First-principles data

Q: What does r2SCAN give for CaFeMgTe3 [#26]?
A: The largest atomic magnetic moment is 3.35 μ_B, the μ0M is 0.00 T and the energy change from FM to the most stable non-FM ordering is -53 meV per magnetic atom.

Task: estimate the r2SCAN result for Ag2MgS4Sn [#111].
Answer: magnetization M 0.00 μ_B/atom

Q: What does r2SCAN+U give for Y3GaO6 [R-3] (no spin)?
A: The volumetric mass density is 5.34 g cm⁻³.

Q: What does r2SCAN give for Al7Co2Fe5 [#65]?
A: The calculated band-gap energy is 0.00 eV.

Task: estimate the HSE06 result for c-zirconium(IV) nitride [#220].
Answer: calculated direct band gap 1.56 eV
In experiments on it, the band gap is 1.6 eV (cubic Th3P4 type, direct; spectroscopy combined with theory, soft X-ray spectroscopy).

Task: estimate the r2SCAN result for Ir3Mn [#194].
Answer: mean atomic volume 13.9 Å³/atom

Q: What does r2SCAN+U give for molybdenum pentoxide [#2]?
A: The calculated direct band gap is 1.27 eV.

Q: What does the learned potential PET-MAD, at its own relaxed structure and not DFT's give for PtTaTe2 [#11]?
A: The equilibrium volume predicted by a machine-learned interatomic potential is 25.12 Å³/atom, the MLIP formation energy (MLIP-relaxed structures) is -0.415 eV atom⁻¹ and the MLIP energy above competing phases (MLIP-relaxed structures) is 113 meV/atom.

Q: What does r2SCAN give for B3PtZr3 [#1]?
A: The volumetric mass density is 8.63 g cm⁻³, the formation energy with respect to competing phases is 65 meV/atom, the cohesive energy per atom is 6.87 eV atom⁻¹ and the N(EF) is 0.30 per eV per atom.

Task: estimate the r2SCAN result for Al3Ca2Mn (110) [#5].
Answer: surface energy γ 1.04 J/m^2

Q: What does r2SCAN give for AsB2 [#12]?
A: The volumetric mass density is 4.07 g cm⁻³, the formation energy with respect to competing phases is 11 meV/atom and the cohesive energy per atom is 5.24 eV atom⁻¹.

Q: What does r2SCAN+U+rVV10 give for CrF8V [#63] (remark: the magnetic order is undecided)?
A: The magnetization M is 0.30 μ_B/atom.